When tetragonal AcAu3Si (actinium gold silicide) in I4mm is calculated with DFT (r2SCAN), the E_f is -0.7 eV atom⁻¹. When monoclinic intermetallic MnZn4 in C2/m is calculated with DFT (r2SCAN), the E_f is 0.0 eV atom⁻¹. When tetragonal ordered Mg0.5Zn0.5Zr3 in P4/mmm is calculated with DFT (r2SCAN), the E_f is 0.0 eV atom⁻¹. We ran r²SCAN+U on Ni2P3O10 in P21/m and found that its E_f is -2.0 eV atom⁻¹. When cubic intermetallic ZnGaBi in F-43m is calculated with DFT (r2SCAN), the E_f is 0.1 eV atom⁻¹. We ran r²SCAN+rVV10 on triclinic K7Pt4(CN)16·6H2O in P-1 and found that its E_f is -0.4 eV atom⁻¹. We ran DFT (r2SCAN) on rhombohedral PuWO6 (plutonium tungsten oxide) in R-3 and found that its E_f is -2.3 eV atom⁻¹. When C22H25NO5S in P1 is calculated with r²SCAN+rVV10, the E_f is -0.2 eV atom⁻¹.